Simulation summary

When cyclo[CH(O)CH2CH2CHCHCH]* + O* → cyclo[CH(O)CH2CHCHCHCH]* + OH* on Mo(110) is calculated with rev-vdW-DF2, the TS C···H distance (bond cleavage) is 1.55 angstrom, the H-O separation at the saddle point for the nascent bond is 1.17 angstrom, the magnitude of the imaginary frequency at the transition state in the rigid-slab approximation is 1174 1/cm, the total net Bader charge of the adsorbed species in the TS geometry is -2.33 e and the ZPVE correction to the forward barrier height is -0.13 eV.
When the elementary step cyclo[CH2CH2CH2CHCHCH]* → 1,3-CHD* + H* over Ru(10-11) (chd: 1,3-cyclohexadiene) is calculated with rev-vdW-DF2, the TS C···H distance (bond cleavage) is 1.44 angstrom, the magnitude of the imaginary frequency at the transition state in the rigid-slab approximation is 661 1/cm, the total net Bader charge of the adsorbed species in the TS geometry is -0.31 e and the ZPVE correction to the forward barrier height is -0.09 eV.
When cyclo[C(C)CHCHCHCH]* → cyclo[C(C)CCHCHCH]* + H* on Rh(211) is calculated with rev-vdW-DF2, the TS C···H distance (bond cleavage) is 1.63 angstrom, the magnitude of the imaginary frequency at the transition state in the rigid-slab approximation is 798 1/cm, the total net Bader charge of the adsorbed species in the TS geometry is -0.46 e and the ZPVE correction to the forward barrier height is -0.12 eV.
When the reaction Ir(EtCp)(cod)* → Ir(cyclo[CCH2CH2CHCHCH2CH2CH])(EtCp)* + H* on Ir(111) precovered with 1.2 (EtCp) per nm² (1.61 nm² cell, cod: 1,5-cyclooctadiene) is calculated with rev-vdW-DF2, the TS C···H distance (bond cleavage) is 1.68 angstrom, the magnitude of the imaginary frequency at the transition state in the rigid-slab approximation is 826 1/cm, the total net Bader charge of the adsorbed species in the TS geometry is 0.05 e and the ZPVE correction to the forward barrier height is -0.17 eV.